First-principles data

## amorphous InGaZnO4 of low density (5.24 g/cm³), O atom (bonded to 1 In and 3 Zn; 3.64 Å from the defect) at interstitial H (charge -1; as H on metal; nearest metals Zn at 1.6 Å, Zn at 1.8 Å, Zn at 3.3 Å, Ga at 3.4 Å and Ga at 3.7 Å)
r²SCAN results
remark: not checked against measurements; a learned potential made the glass; usually not the lowest form at this charge; without the cell's charged background, about 0.2 eV higher per unit of positive charge; with the core hole its sign may differ
initial-state O 1s binding-energy shift (relative to its element's mean in the defect-free film): 0.05 eV
initial-state O 1s binding-energy shift (relative to the same atom without the defect): 0.03 eV